| crystal | case | theory | lowest Wiberg bond order from Cd to the ligand's ring N | highest Wiberg bond order from Cd to the ligand's ring N | min. Cd–O(aqua) Wiberg bond order (WBO) | maximum Cd–OH₂ Wiberg bond index |
|---|---|---|---|---|---|---|
| [Cd(C2H3N3)2(H2O)4]²⁺(aq) | octahedral, singlet, ligand bound by 2 ring N, protonated at ring N ×2; ligand, in any protonation state: 1,2,4-triazole | ωB97M-V/SMD//B3LYP-D4 with no outer waters | 0.15 | 0.16 | 0.09 | 0.10 |